{"formula": "S-adsorbed Ni(111) (θ = 6.4 S/nm², initially adsorbate-free surface)", "case": "reaction 1/2 S2(g) → S(surface), 0.62 nm² surface cell", "xc": "rev-vdW-DF2//r2SCAN+rVV10", "remark": "r2SCAN+rVV10 missed its lab check; its electronic state is in doubt", "average reaction energy from zero to this coverage [eV]": -2.66, "mean energy of reaction for raising the coverage from 4.8 per nm² to this value [eV]": -2.24}
{"formula": "N-adsorbed Al(111) (θ = 4.8 N/nm², initially adsorbate-free surface)", "case": "reaction 1/2 N2(g) → N(surface), 0.83 nm² surface cell", "xc": "r2SCAN+rVV10", "remark": "this method missed its lab check; a rebuilt layer, which a real surface needn't reach", "average reaction energy from zero to this coverage [eV]": -1.74, "mean energy of reaction for raising the coverage from 3.6 per nm² to this value [eV]": -1.84}
{"formula": "4H-SiC(0001), with one H on each top Si atom, after adsorbing 2.0 HF per nm²", "case": "reaction HF(g) → HF(surface, split or whole), 0.98 nm² surface cell", "xc": "(RPA+rSE)@PBEsol//r2SCAN+rVV10", "remark": "r2SCAN+rVV10 missed its lab check on metals; a rebuilt layer, which a real surface needn't reach; on the hexagonally stacked one of this polytype's two terraces", "average reaction energy from zero to this coverage [eV]": -0.96}
{"formula": "Si₀.₅Ge₀.₅(100)-(2×1), one H per dimer atom, with 1.6 H per nm² then replaced by I", "case": "reaction H(surface) + HI(g) → I(surface) + H2(g), 1.23 nm² surface cell", "xc": "rev-vdW-DF2//r2SCAN+rVV10", "remark": "r2SCAN+rVV10 missed its lab check on metals; one random arrangement of the alloy", "average reaction energy from zero to this coverage [eV]": -1.02, "mean energy of reaction for raising the coverage from 0.8 per nm² to this value [eV]": -1.02}